DFT (PBEsol) predicts that the band of the antisymmetric Rh-O stretch of O bonded to three Rh (2 modes per cell) at the reacting site after the step OMe* → O* + CH3* (earlier: OMe is adsorbed alone) on pristine Rh(111) slab (1.0 nm² cell) (remark: such values missed their lab check in r2SCAN+rVV10; the product may have lower forms) has an intensity-weighted average harmonic wavenumber of 380 cm^-1.
rev-vdW-DF2 predicts that the band of the C-C stretch of CH2 bonded to C and Si (mixed with the C-C stretch of CH3 bonded to C; one mode per cell) at the reacting site after the step O-H* + Si(nPr)(OMe)3 → O-Si(nPr)(OMe)2* + MeOH on α-cristobalite SiO2(101) with 4.9 single silanols per nm² (1.6 nm² cell) (remark: not checked against measurements; the product may have lower forms) has an infrared band strength per cell for out-of-plane polarisation of 0.2 km/mol.
rev-vdW-DF2 gives HCOOH(ads) → HCOO(ads) + H(ads) on Ru(0001) at a PF3 precoverage of 2.9 nm⁻² (1.02 nm² cell) (remark: this method missed its lab check on clean surfaces' barriers) a barrier height from the adsorbed reactant to the transition state of 0.36 eV, a reverse barrier referenced to the products adsorbed separately of 1.35 eV and a difference in gas-referenced transition-state energy between the covered and clean surfaces (covered − clean) of -0.07 eV.
r²SCAN+rVV10 gives the reaction Sn* + 4 F* + THF(g) → Sn vacancy + SnF4(THF)(g) at a top Sn atom (originally bonded to 5 O and 1 F) on fluorinated rutile SnO2(110), with 9.3 F per nm² (1.29 nm² cell) (remark: not checked against measurements; sensitive to the slab's thickness) a total reaction energy per atom removed of 4.75 eV.